{"compound": "hexafluoroacetylacetone (enol) adsorbed on bare monoclinic HfO2(001)", "system": "0.95 intact molecules per nm²", "method": "HSE06-D3//r²SCAN+rVV10", "remark": "not checked against measurements; the surface is metastable, as it has a lower form; at best metastable, as a reacted form is lower in r2SCAN+rVV10; a bond of the surface opens", "adsorption energy (negative if bound) [eV]": -3.36}
{"compound": "dissociation of adsorbed MoO2I2 into adsorbed MoO2I and I on Al-precovered Mo(110) (14.3 Al atoms per nm²)", "system": "supercell area of 1.12 nm²", "method": "harmonic transition-state theory on optB88-vdW//rev-vdW-DF2", "remark": "the same calculation in rev-vdW-DF2 missed its lab check on clean surfaces' barriers; may be too fast, as any rise to the separated fragments isn't counted", "log10 of the reaction probability per collision from the gas (300 °C)": 0.0}